Mg2AlNbO6 (space group Fm-3m); AM05; cell volume per atom 10.8 Å^3/atom
NaBiTe2 (space group R3m); HSE; calculated bandgap energy 1.34 eV
Zn3PdAg (space group C2/c), keeping the Ni3PdAg lattice; DFT-LDA; density of states within about 0.2 eV of the Fermi energy 0.269 states/eV per atom
CuHg2GaSe3S (space group Cm); HSE; enthalpy of formation -0.46 eV per atom
InPS3 (space group Immm); GGA-PBEsol; mean clamped-ion dielectric constant 8.417; orientationally averaged refractive index in the long-wavelength limit 2.901
Sc4As3S (space group Cmmm); r2SCAN+SOC; enthalpy of formation -1.78 eV per atom
CsInI2 (space group C2/c); HSE; calculated bandgap energy 3.00 eV
LaMgNi2Ga2 (space group P-3m1), under an applied pressure of 3 GPa; r²SCAN; lowest ω_opt(Γ) (< 0 if imaginary) 99.39 cm^-1
YPt5Te (space group P4/mmm); vdW-DF3-opt2; density of states within about 0.2 eV of the Fermi energy 0.472 states/eV per atom
Ti3Mo (space group Cmmm); EAM (force field); lowest ω_opt(Γ) (< 0 if imaginary) 113.0 cm^-1
Hg2ZnCd3Se6 (space group P1); GGA-PBEsol; G_H 16.36 GPa; Hill-averaged Young's modulus 44.53 GPa; highest Γ-point phonon frequency of the simulation cell 202.1 cm^-1; mixing energy relative to HgZn2Se3 and HgCd2Se3 in the Cc structure 3.620 meV/atom; ν_H 0.361; longitudinal sound velocity v_l (polycrystalline) 3.407 km/s
Sr2Ca2Bi2S (space group I4/mmm), -3% axial strain in the [001] direction; HSE; cell volume per atom 33.3 Å^3/atom
Ba3Sb2O8 (space group R-3m), biaxial ε_∥ = -2.4%, (0001) plane; HSE; calculated direct gap E_g,dir 4.812 eV; total energy per atom referenced to zero strain 6.680 meV/atom; mean in-plane stress (negative in compression) -2.624 GPa
Ba2CaSiO (space group C2/m); GGA-PBEsol; transverse wave speed c_T in a polycrystalline solid 2.404 km/s; Debye temperature Θ_D from the average sound velocity 266.2 K
In4BSb5 (space group Imm2), +1% biaxial strain in the (001) plane, other dimensions held; PET-OMAD-S (machine-learned potential) (remark: without LO-TO splitting); highest Γ-point phonon frequency 509 cm^-1
InGaAlVAs4 (space group Pm); MACE-MPA-0 (machine-learned potential); cell volume per atom 24.8 Å^3/atom